DFT results

Compound & System & Method & Average distance between the defect N atom and 3 neighboring In atoms [Å] & Total magnetic moment (spin contribution) [Bohr magnetons] \\
\hline
cubic indium oxide & defect pair of an O vacancy and substitutional N on the O site, defect charge +1, C1 point symmetry & r2SCAN & 2.127 & 0 \\